Computed values

Within r2SCAN+rVV10, orthorhombic Ba₅As₂PO (space group Cmc2₁, #36) is found to have an electron band mass of 2.30 m0.
monoclinic SrSn₅Te₆ (space group C2/m, #12) was studied in r2SCAN+rVV10, where its B/G equals 1.70, its longitudinal speed of sound equals 3.60 km s⁻¹, its shear sound velocity equals 2.07 km s⁻¹, its average sound speed v_avg equals 2.30 km s⁻¹, its Debye temperature TD equals 214 K and its κL,min equals 0.42 W/mK.
Within r2SCAN, monoclinic SrRuGa₃ (space group C2/m, #12) is found to have a perceptual lightness L* of 75, a CIELAB a* of 0.00, a CIE b* of 0.00 and a colour coordinate C* (CIELAB) of 0.00.
Within r2SCAN+rVV10 shifted to the HSE06 gap, rhombohedral PbGa₂I₆ (space group R3, #146) is found to have an optical absorption edge at 1 μm⁻¹ (direct transitions only) of 2.97 eV, a calculated onset energy in excess of the band gap Eg of 0.09 eV, an optical absorption edge at 10 μm⁻¹ (direct transitions only) of 3.20 eV, a direct-transition absorption coefficient α(589 nm) of 0.00 per μm and an ideal solar cell efficiency for a 0.5 μm thick absorber with direct absorption only of 4.9 %.
cubic Y₃PbC (space group Pm3̄m, #221) was studied in r2SCAN, where its spectral position of the reflectivity minimum equals 410 nm and its reflectivity at the dip equals 36 %.
cubic AgPu₂S₄ (space group Fd3̄m, #227) was studied in r2SCAN+rVV10, where its net magnetic moment μ equals 1.29 μB/atom.
monoclinic NiCl₆F₂ (space group C2/m, #12) was studied in HSE06, where its calculated band-gap energy equals 0.00 eV.
hexagonal SrAu₂ (space group P6/mmm, #191) was studied in r2SCAN, where its elastic stiffness C11 equals 112 GPa, its elastic stiffness C12 equals 87.2 GPa, its elastic stiffness C13 equals 35.1 GPa, its elastic stiffness C33 equals 56.1 GPa and its elastic stiffness C44 equals 22.1 GPa.
Within r2SCAN, orthorhombic CrPd₅Au₆ (space group Immm, #71) is found to have a volume of 16.2 Å³/atom.
Within r2SCAN+U, monoclinic Na₂TlNiO₄ (space group P2/m, #10) is found to have an average Na Bader charge of 0.87 e, an average Tl Bader charge of 1.50 e, an average Ni Bader charge of 1.41 e and an average O Bader charge of -1.16 e.
orthorhombic Be(NH₃)₄Cl₂ (space group Pna2₁, #33) was studied in r2SCAN+rVV10, where its volume equals 9.5 Å³/atom.
Within r2SCAN, NbRhPt3 (space group Cmcm) is found to have a DOS at EF with SOC of 0.79 per eV per atom and a SOC-corrected cohesive energy of 5.99 eV per atom.
Within r2SCAN, Gd4MgIr (space group F-43m) is found to have a DOS at EF with SOC of 0.65 per eV per atom.
triclinic C₁₄H₂₈Cu₂O₂₀ (space group P1̄, #2) was studied in r2SCAN+rVV10, where its Cu 3d orbital occupancy per atom equals 9.2, its normalized first moment of the occupied Cu 3d projected density of states about the VBM equals -1.98 eV, its H 1s orbital occupancy per atom equals 0.4, its normalized first moment of the occupied H 1s projected density of states about the VBM equals -7.31 eV, its C 2p orbital occupancy per atom equals 2.5 and its normalized first moment of the occupied C 2p projected density of states about the VBM equals -5.30 eV.
Within r2SCAN, ZrPd6Ag (space group P4/mmm) is found to have an intensity reflection coefficient at 450 nm of 61 %, an intensity reflection coefficient at 550 nm of 66 %, an intensity reflection coefficient at 633 nm of 55 % and an intensity reflection coefficient at 650 nm of 53 %.
Within HSE06, Mg4V2O9 (space group P-3c1) is found to have a calculated Eg (direct) of 3.57 eV and a calculated fundamental gap including spin–orbit effects of 3.49 eV.
Within r2SCAN+rVV10, monoclinic Na₂Y₂PaS₆ (space group C2/m, #12) is found to have a calculated band-gap energy of 0.56 eV.
Within r2SCAN+rVV10, triclinic C₁₁H₁₁BrO₂ (space group P1̄, #2) is found to have a splitting of the top two valence bands of 0.23 eV.
monoclinic Sr₃Pt₂Bi₄ (space group C2/m, #12) was studied in r2SCAN+rVV10, where its intensity reflection coefficient at 450 nm equals 42 %, its intensity reflection coefficient at 550 nm equals 46 %, its intensity reflection coefficient at 633 nm equals 48 % and its intensity reflection coefficient at 650 nm equals 49 %.
orthorhombic CaLa₂Sn₅ (space group Cmcm, #63) was studied in r2SCAN, where its average interband dielectric loss factor ε″ over the 800–2500 nm band equals 37.
orthorhombic RbNb₃VCl₁₁ (space group Pnma, #62) was studied in r2SCAN+U, where its splitting between the top valence band and the next same-spin band equals 0.00 eV.
Y8Ge3Te5 (space group R-3m) was studied in r2SCAN+rVV10, where its D(EF) equals 0.26 per eV per atom.
orthorhombic RbTc₂F₁₁ (space group Ibam, #72) was studied in r2SCAN, where its main component Vzz of the EFG tensor at Rb equals 2.67 ×10²¹ V/m², its electric field gradient asymmetry η at the rubidium nucleus equals 0.80, its unsigned quadrupole coupling constant (QCC) of Rb equals 8.61 MHz, its highest zero-field quadrupole resonance frequency of the Rb nuclei equals 4.75 MHz, its main component Vzz of the EFG tensor at Tc equals -8.77 ×10²¹ V/m² and its electric field gradient asymmetry η at the technetium nucleus equals 0.04.
Within r2SCAN, orthorhombic ZrMnNi (space group Imma, #74) is found to have a volume of 15.2 Å³/atom.